Within rev-vdW-DF2, the transfer of one CH3C(CH2)CH3 ligand from adsorbed Rh(CH3C(CH2)CH3)Cl2 onto the Al/Rh-terminated RhAl(110) surface to leave adsorbed RhCl2 (remark: this method missed its lab check; no saddle, as the path falls straight to the products) is found to have an E$_{max}$(proposed path) − E(adsorbed reactant) of 0.38 eV.
the reaction AlBr$_{2}$I(g) + e⁻ → AlBrI⁺(g) + Br⁻(g) + e⁻ was studied in CCSD(T)//ωB97X-D3(BJ) (remark: not checked against measurements), where its 0 K thermochemical limit for the reaction equals 8.23 eV.